crystal, symmetry, case, measured, method, result
chalcopyrite cadmium tin phosphide, -, -, "band gap = 1.17 eV (chalcopyrite, direct, lowest interband transition A)", LAK, computed largest Eg near the Fermi energy 1.256 eV; computed energy gap between occupied and unoccupied states 1.256 eV
tetragonal MnCs3H5, I4/mcm, "neutral interstitial hydrogen (H_i), 36-atom simulation cell", -, HISS, computed largest Eg near the Fermi energy 3.277 eV; computed energy gap between occupied and unoccupied states 3.277 eV; M_tot per cell 19 μB; highest spin moment of any atom 3.836 μB